First-principles data

[PBE] moly disulfide, sheet: ionization energy = 5.95 eV
[PET-OMat-S (machine-learned potential)] MnFe3B2 in Fmm2, no. 42, (110) slab, 3.5 Å film: surface energy = 2.64 J/m²